Within RPBE//r2SCAN+rVV10, the reaction O-H* + SiMe3(NMe2) → O-SiMe2(NMe2)* + CH4 (first ligand exchange) on OH-terminated amorphous SiO2 (4.1 OH/nm²) (1.45 nm² cell) (remark: not checked against measurements; one patch of a glass that a learned potential made) is found to have a binding energy before reaction (negative if bound) of 0.14 eV, a reaction energy from separated reactants to separated products of -1.08 eV, a reaction energy ΔE, separated reactants → separated products, at the most favorable site found of -1.35 eV, a product-complex energy relative to the separated reactants (products adsorbed, not yet desorbed) of -0.83 eV and a desorption energy of the gas-phase product of -0.25 eV.
The reaction GeH4(g) + H* → GeH3* + H2(g) (exchange with a surface group; the two bonds swap partners) at a surface Si atom on H-covered Si(001)-2×1, strained by +3.0% in its plane (2.51 nm² cell) was studied in rev-vdW-DF2//r2SCAN+rVV10 (remark: not checked against measurements), where its binding energy before reaction (negative if bound) equals -0.22 eV, its reaction energy from separated reactants to separated products equals -0.31 eV, its product-complex energy relative to the separated reactants (products adsorbed, not yet desorbed) equals -0.33 eV and its desorption energy of the gas-phase product equals 0.02 eV.
The ligand transfer F* + TiCl4 → Cl* + TiFCl3, which hands Cl to a top Zr atom (originally bonded to 5 F and 3 O) on m-ZrO2(-111) fluorinated to 18.0 F per nm² (1.33 nm² cell) was studied in RPBE//r2SCAN+rVV10 (remark: not checked against measurements; the starting site has a lower form; the surface is metastable, as it has a lower form), where its initial-state adsorption energy E_ads (negative values indicate binding) equals 1.52 eV, its final-state energy before desorption, relative to the separated reactants equals 1.31 eV and its energy of the separated products relative to the separated reactants, in the most stable surface configuration found equals 0.30 eV.
The reaction Ge-H* + Hf(NMe2)4 → Ge-Hf(NMe2)3* + HNMe2 (ligand exchange on a hydrogen-ended surface) on Ge(111) whose outermost Ge atoms each hold one H (1.25 nm² cell) was studied in rev-vdW-DF2//r2SCAN+rVV10 (remark: not checked against measurements), where its binding energy before reaction (negative if bound) equals -0.53 eV, its reaction energy from separated reactants to separated products equals -0.42 eV, its product-complex energy relative to the separated reactants (products adsorbed, not yet desorbed) equals -0.79 eV and its desorption energy of the gas-phase product equals 0.37 eV.
The ligand transfer F* + SiHCl(CH3)2 → H* + SiFCl(CH3)2, which hands H to a top Al atom (originally bonded to 2 O and 2 F) on a-Al2O3 with 7.2 F/nm² (1.11 nm² cell) was studied in r2SCAN+rVV10 (remark: not checked against measurements; one patch of a glass that a learned potential made; the surface is metastable, as it has a lower form), where its initial-state adsorption energy E_ads (negative values indicate binding) equals -0.88 eV, its reaction energy from the separated reactants to the separated products equals 0.35 eV, its final-state energy before desorption, relative to the separated reactants equals -0.29 eV and its desorption energy of the volatile product equals 0.63 eV.
Within HSE06-D3(BJ)//r2SCAN+rVV10, the etch step (*Ge)2(*SiH)GeH + HCl(g) → (*Ge)(*SiH)GeHCl + *GeH (HCl breaking the Ge-Ge back bond) on Si0.5Ge0.5(100)-(2×1), with one H on each dimer atom (1.22 nm² cell) (remark: not checked against measurements; one random arrangement of the alloy) is found to have an initial-state adsorption energy E_ads (negative values indicate binding) of -0.25 eV and a reaction energy with the separated reactants as the zero of energy of 0.12 eV.
The etch step (*N)2(*NH)SiCl + H2O(g) → (*N)2SiCl(OH)···*NH2 (H2O adding across the Si-N back bond (to *NH)) on β-Si3N4(0001) with 6.0 NH2 and 6.0 NH per nm² (1.50 nm² cell) was studied in rev-vdW-DF2//r2SCAN+rVV10 (remark: not checked against measurements), where its binding energy of the reactant to the surface (negative if bound) equals -0.39 eV and its ΔE_rxn (separated reactants → product, best site found) equals 0.98 eV.
Within r2SCAN+rVV10, the reaction O-H* + GaMe3 → O-GaMe2* + CH4 (first ligand exchange) on (010)-oriented β-Ga2O3 with a hydroxylated surface, 5.8 terminal and 5.8 bridge-bonded OH per nm² (1.37 nm² cell) (remark: not checked against measurements) is found to have a binding energy before reaction (negative if bound) of -1.11 eV, a reaction energy from separated reactants to separated products of -2.07 eV, a product-complex energy relative to the separated reactants (products adsorbed, not yet desorbed) of -2.28 eV and a desorption energy of the gas-phase product of 0.21 eV.